{"formula": "the gas-phase reaction P(OEt)3 → P(OEt)2 + OEt", "xc": "PBE0-D3(BJ)", "P-O bond length to the leaving ligand in the reactant [angstrom]": 1.642, "sum of Wiberg-Mayer bond orders to the leaving ligand": 0.80, "reciprocal of the compliance constant of the bond that breaks [N/m]": 389, "QTAIM charge of the leaving ligand in the reactant [e]": -0.77, "bond snapping energy (electronic, unrelaxed fragments) [kJ mol⁻¹]": 390}